Calculated properties

* Ga2Ni4La2Ca (C2/m), (010) slab, slab thickness = 4.1 Å: BEEF-vdW electronic density of states near the Fermi level (within about 0.2 eV) 0.658 states/eV per atom
* K2AsOF5 (I4mm): SevenNet-l3i5 (machine-learned potential) volume 16.9 A^3/atom
* Bi2Ca2Sr2S (I4/mmm): HSE12 effective mass of electrons 0.10 m0
* Lu2O2Se (P-3m1), (11-20) slab, slab thickness = 7.4 Å: TM theoretical VBM–CBM gap 1.89 eV